Simulation summary

1. Fr2ScAgCl6 (Fm-3m), (110) surface, 14.7 Å film: DFT (PBEsol) surface formation energy 0.2 J/m^2
2. PdCoAs6(100) slab (C2/m, #12), film thickness 8.4 Å: HSE06 hybrid DFT (remark: doubtful: it includes the strain energy of another functional's geometry) surface formation energy 0.9 J/m^2
3. HgMgS2(11-20) slab (R-3m, #166), film thickness 5.9 Å: HSE06 hybrid DFT surface formation energy 0.3 J/m^2
4. PrAgSb2 (P4/nmm), (101) surface, 8.0 Å film: DFT (PBEsol) surface formation energy 0.9 J/m^2
5. GaPdMg(10-10) slab (P-62m, #189), film thickness 14.9 Å: SOGGA (remark: doubtful: it includes the strain energy of another functional's geometry) surface formation energy 1.3 J/m^2
6. V3Sc2O8(100) slab (C2/m, #12), film thickness 9.9 Å: r2SCAN+rVV10 (remark: doubtful: it includes the strain energy of another functional's geometry) surface formation energy 1.9 J/m^2
7. AlInZr2(100) slab (I4/mmm, #139), film thickness 8.6 Å: optPBE-vdW (remark: doubtful: it includes the strain energy of another functional's geometry) surface formation energy 1.4 J/m^2
8. AlCuFe(100) slab (P4/nmm, #129), film thickness 7.3 Å: HSE06 hybrid DFT (remark: doubtful: it includes the strain energy of another functional's geometry) surface formation energy 1.7 J/m^2
9. Cu2Ag7(100) slab (P-1, #2), film thickness 9.6 Å: HISS (remark: doubtful: it includes the strain energy of another functional's geometry) surface formation energy 1.0 J/m^2
10. FeAl (Imma), (110) surface, 9.6 Å film: DFT-LDA (remark: doubtful: it includes the strain energy of another functional's geometry) surface formation energy 2.6 J/m^2
11. W2Ti2C3(010) slab (C2/m, #12), film thickness 7.6 Å: MACE-MPA-0 (machine-learned potential) surface formation energy 3.2 J/m^2
12. CuHf3(110) slab (P4/mmm, #123), film thickness 11.0 Å: MS-PBEl (remark: doubtful: it includes the strain energy of another functional's geometry) surface formation energy 1.8 J/m^2
13. CoRuTi2Si2(100) slab (Pmn21, #31), film thickness 3.8 Å: r2SCAN+rVV10 surface formation energy 2.6 J/m^2
14. IrCuS2(100) slab (C2/m, #12), film thickness 11.7 Å: r2SCAN meta-GGA surface formation energy 0.9 J/m^2
15. Al5Cu4Co(100) slab (C2/m, #12), film thickness 15.0 Å: WC (remark: doubtful: it includes the strain energy of another functional's geometry) surface formation energy 1.8 J/m^2
16. Mo2TaTi2(0001) slab (R-3m, #166), film thickness 9.2 Å: DFT-LDA surface formation energy 2.6 J/m^2